Crystal  Space group  Case  Theory  Seebeck coefficient with 10¹⁹ electrons per cm³ at 600 K by AMSET [μV/K]  Peak power factor with electrons at 600 K by AMSET [μW/(cm K²)]  Peak power factor with electrons at 600 K by AMSET along the best axis [μW/(cm K²)]  Ratio of the best axis's peak power factor with electrons at 600 K by AMSET to the worst axis's at that doping  Peak figure of merit with electrons at 600 K for an assumed lattice
Zn2Sn3Te5  R3m  temperature: 600, bands: hse06, carriers: electrons, doping: 19  AMSET without the carriers' screening of phonons (r2SCAN's bands fitted to HSE06's, with spin-orbit coupling)  -334  20.9  24.2  1.7  0.82